Task: estimate the r²SCAN result for substitutional Si on the W sublattice at the (211) twin boundary in C11b WSi2 (substituting for W 1.1 Å from the boundary plane, one antisite atom per 0.85 nm²) (remark: not checked against measurements).
Answer: energy change on moving the solute from a substitutional site in bulk WSi2 to the segregation site -2.37 eV